| compound | system | method | remark | lower limit of log10 of the uptake rate on TiN(100) over that on HfO₂ at 150 °C | lower limit of log10 of the uptake rate on TiN(100) over that on HfO₂ at 250 °C | lower limit of log10 of the uptake rate on TiN(100) over that on HfO₂ at 350 °C | upper bound on log10(r_TiN(100)/r_HfO₂) at 150 °C | upper bound on log10(r_TiN(100)/r_HfO₂) at 250 °C | upper bound on log10(r_TiN(100)/r_HfO₂) at 350 °C |
|---|---|---|---|---|---|---|---|---|---|
| bare TiN(100) versus amorphous HfO₂ with 6.7 OH per nm² | initial uptake of tetrakis(dimethylamido)hafnium after the inhibitor butanal (100 Pa; a layer with a one-molecule gap in each cell wherever it stays), p_precursor = 10 Pa | transition-state theory on optB88-vdW//r2SCAN+rVV10 (no better than guessing on published processes) | r2SCAN+rVV10 missed its lab check on sticking probabilities; first steps on ideal surfaces, not a film's selectivity; one patch of a glass that a learned potential made; the limits are for a further step that takes 1 s or no time; this approach missed its lab check on selectivity; uptake on HfO2 is rough; uptake on TiN(100) is rough | -28.0 | -24.9 | -22.8 | -20.8 | -19.0 | -17.8 |